Within GGA-PBE, a 2D slab of Nb1 S2 is found to have a work function of 5.3 eV. Within rSCAN, a 2D slab of S2 Se2 Ta1 W1 is found to have a work function of 5.8 eV. Within r2SCAN+rVV10, a 2D slab of Hf1 S4 V1 (+1.6% uniaxial strain in its plane, at right angles to a shortest lattice vector) is found to have a work function of 6.3 eV. A sheet of ZrTi3Te4P2 (+4.5% biaxial strain in its plane) was studied in PW91, where its work function equals 5.1 eV. A 2D slab of Mo1 Nb1 S3 Se1 (+1.5% uniaxial strain along a shortest lattice vector, other dimensions held) was studied in GGA-PBE (remark: doubtful), where its work function equals 6.0 eV. A 2D slab of Pt2 Se1 Te1 was studied in r²SCAN (remark: doubtful), where its work function equals 4.7 eV. A sheet of NbSe2 was studied in GGA-PBEsol, where its work function equals 4.9 eV. Within GGA-PBE, a sheet of NiTe (remark: doubtful) is found to have a work function of 4.5 eV. Within r²SCAN, a sheet of TaSe2 is found to have a work function of 4.7 eV. A 2D slab of Nb1 S4 V1 (+4% biaxial strain in its plane) was studied in optB86b-vdW (remark: doubtful), where its work function equals 6.2 eV. A sheet of SnV2S6 (on the lattice of SnPt2S6) was studied in r²SCAN, where its work function equals 6.4 eV. Within PBEsol+SOC, a 2D slab of Ge1 S1 Se1 is found to have a work function of 5.7 eV. Within WC, a 2D slab of Fe1 P1 Te3 (+2% uniaxial strain in its plane, at right angles to a shortest lattice vector) is found to have a work function of 4.7 eV. Within r²SCAN, a sheet of Zr2VWTe8 (remark: not the ground state) is found to have a work function of 4.9 eV. Within GGA-PBE, a 2D slab of Hf1 Se2 Te2 Ti1 (+2% biaxial strain in its plane) is found to have a work function of 5.0 eV. Within optB88-vdW, a 2D slab of Br1 P1 Ti1 (+3% uniaxial strain in its plane, at right angles to a shortest lattice vector, other dimensions held) is found to have a work function of 5.5 eV.